DFT results

amorphous Ga-Zn-O with Ga:Zn = 2:1, O atom (bonded to 2 Ga and 1 Zn; 3.51 Å from the defect) at interstitial H (charge +1; as a hydroxyl; nearest metals Zn at 2.3 Å, Ga at 2.4 Å, Ga at 2.9 Å, Zn at 3.0 Å and Ga at 3.1 Å) by HSE06 on r²SCAN geometries (remark: such values missed their lab check; a learned potential made the glass; includes a lasting rearrangement of the glass) -> quadrupole coupling C_Q of ¹⁷O 5.56 MHz
amorphous indium gallium zinc oxide with an atomic ratio of In:Ga:Zn = 1:3:6, O atom (bonded to 1 In and 3 Zn; 3.69 Å from the defect) at an O vacancy holding two H (charge 0; as two H on metals; the missing O was bonded to 1 Ga and 3 Zn; nearest metals Ga at 1.6 Å, Zn at 2.1 Å, Zn at 2.2 Å, Zn at 2.7 Å and Zn at 3.4 Å) by r²SCAN (remark: such values missed their lab check; a learned potential made the glass) -> quadrupole coupling C_Q of ¹⁷O -2.85 MHz, field-gradient asymmetry η 0.09
amorphous In-Ga oxide (In:Ga = 3:1), O atom (of a hydroxyl; neighbours In at 2.19 Å (which has 6 O), In at 2.24 Å (6 O), In at 2.48 Å (6 O); H at 0.979 Å; 0.98 Å from the defect) at interstitial H (charge +1; as a hydroxyl; nearest metals In at 2.5 Å, In at 2.7 Å, In at 2.9 Å, In at 3.0 Å and In at 3.1 Å) by LAK on r²SCAN geometries (remark: such values missed their lab check; a learned potential made the glass) -> quadrupole coupling C_Q of ¹⁷O -6.10 MHz, field-gradient asymmetry η 0.57
amorphous In-Ga-O with In:Ga = 1:2, O atom (bonded to 2 In and 1 Ga; 3.38 Å from the defect) at an O vacancy (charge +2; the missing O was bonded to 2 In and 2 Ga; nearest metals In at 2.0 Å, Ga at 2.3 Å, Ga at 2.4 Å, In at 2.5 Å and In at 3.5 Å) by LAK on r²SCAN geometries (remark: such values missed their lab check; a learned potential made the glass; the sign means little, as η is near 1) -> quadrupole coupling C_Q of ¹⁷O -2.58 MHz
amorphous In-Ga-Zn oxide (In:Ga:Zn = 1:4:1), O atom (bonded to 2 Ga and 1 Zn; 3.18 Å from the defect) at an O vacancy (charge +2; the missing O was bonded to 2 Ga and 1 Zn; nearest metals Ga at 2.0 Å, Ga at 2.3 Å, Ga at 2.6 Å, Zn at 2.7 Å and In at 3.4 Å) by LAK on r²SCAN geometries (remark: such values missed their lab check; a learned potential made the glass; includes a lasting rearrangement of the glass) -> quadrupole coupling C_Q of ¹⁷O 5.88 MHz
amorphous In-Ga-O with In:Ga = 1:1, O atom (bonded to 1 In and 2 Ga at 1.83 to 2.16 Å) (the higher in coupling of 2 such), undefected host, quenched structure no. 6 by HSE06 on r²SCAN geometries (remark: such values missed their lab check; a learned potential made the glass) -> quadrupole coupling C_Q of ¹⁷O 5.89 MHz
amorphous Ga-Zn-O with Ga:Zn = 1:2, O atom (bonded to 1 Ga and 2 Zn; 2.63 Å from the defect) at an O vacancy (charge 0; the missing O was bonded to 3 Ga and 1 Zn; nearest metals Ga at 1.6 Å, Ga at 1.7 Å, Ga at 2.1 Å, Zn at 2.4 Å and Ga at 3.1 Å) by HSE06 on r²SCAN geometries (remark: such values missed their lab check; a learned potential made the glass) -> quadrupole coupling C_Q of ¹⁷O 4.87 MHz
amorphous Ga-Zn-O with Ga:Zn = 1:1, O atom (bonded to 2 Ga and 1 Zn; 3.58 Å from the defect) at an O vacancy (charge 0; the missing O was bonded to 1 Ga and 3 Zn; nearest metals Zn at 1.6 Å, Zn at 1.6 Å, Zn at 1.9 Å, Ga at 2.2 Å and Ga at 3.2 Å) by LAK on r²SCAN geometries (remark: such values missed their lab check; a learned potential made the glass) -> quadrupole coupling C_Q of ¹⁷O 3.93 MHz
amorphous In-Ga oxide (In:Ga = 2:1), O atom (bonded to 2 In and 1 Ga; to 3 In and 1 Ga without the defect; 2.88 Å from the defect) at an O vacancy holding two H (charge 0; as two H on metals; the missing O was bonded to 2 In and 1 Ga; nearest metals Ga at 1.9 Å, In at 2.0 Å, In at 2.1 Å, In at 3.4 Å and In at 3.8 Å) by r²SCAN (remark: such values missed their lab check; a learned potential made the glass; the structure isn't a minimum in HSE06; includes a lasting rearrangement of the glass) -> quadrupole coupling C_Q of ¹⁷O 4.91 MHz, field-gradient asymmetry η 0.47
amorphous In-Zn-O with In:Zn = 1:2, O atom (bonded to 4 Zn; 2.62 Å from the defect) at an O vacancy holding two H (charge 0; as two H on metals; the missing O was bonded to 1 In and 3 Zn; nearest metals Zn at 1.8 Å, In at 1.8 Å, Zn at 2.2 Å, Zn at 2.7 Å and In at 3.2 Å) by r²SCAN (remark: such values missed their lab check; a learned potential made the glass) -> quadrupole coupling C_Q of ¹⁷O -1.70 MHz, field-gradient asymmetry η 0.45
amorphous indium gallium zinc oxide with an atomic ratio of In:Ga:Zn = 3:2:1, O atom (bonded to 4 In; 3.77 Å from the defect) at interstitial H (charge -1; as a hydroxyl; nearest metals In at 2.5 Å, In at 2.6 Å, Ga at 2.6 Å, In at 2.6 Å and In at 2.8 Å) by r²SCAN (remark: such values missed their lab check; a learned potential made the glass; it may ionize in a larger cell; metals trap two of the electrons, and in HSE06 such forms are almost never as stable as charge +1) -> quadrupole coupling C_Q of ¹⁷O 1.79 MHz, field-gradient asymmetry η 0.87
amorphous indium gallium zinc oxide with an atomic ratio of In:Ga:Zn = 3:1:1, O atom (bonded to 2 In and 1 Zn; 3.92 Å from the defect) at an O vacancy with one H 3.9 Å away (charge -1; as H on metal; the missing O was bonded to 2 In and 1 Zn; the metals nearest to the vacant site are Ga at 1.1 Å, Zn at 1.8 Å, Zn at 2.0 Å, In at 3.3 Å and Zn at 3.4 Å) by r²SCAN (remark: such values missed their lab check; a learned potential made the glass; it may ionize in a larger cell; metals trap two of the electrons, and in HSE06 such forms are almost never as stable as charge +1) -> quadrupole coupling C_Q of ¹⁷O 4.81 MHz, field-gradient asymmetry η 0.47